{"formula": "hexagonal boron nitride", "case": "under biaxial strain of -4.5% in the (0001) plane", "xc": "GFN1-xTB (tight binding)", "mean electron effective mass [m_e]": 0.69}